crystal & space group & system & method & result \\
\hline
Fe2KSe3 & Cmcm, No. 63 & double counting: fixed, kelvin: 600 & PBEsol+DMFT at 600 K with a fixed double counting, paramagnetic & long-time local moment from DMFT 2.30 μ_B; instantaneous on-site magnetic moment m_inst (DMFT) 2.71 μ_B \\
TaRu3B & Pm-3m & (221) surface & r²SCAN & work function φ 4.74 eV \\